Calculated properties

| Formula | Symmetry | Case | Theory | Lattice constant a [angstrom] | Cell parameter along the c axis [angstrom] | Average distance from the dopant site to its 3 nearest neighbors [angstrom] | Volumetric strain based on volume per atom [%] |
|---|---|---|---|---|---|---|---|
| ordered ZrGe₁.₅Si₀.₅N₄ | R3m | Sb_Si defect, 1 in 4 | DFT-r2SCAN | 5.986 | 15.60 | 2.025 | 0.586 |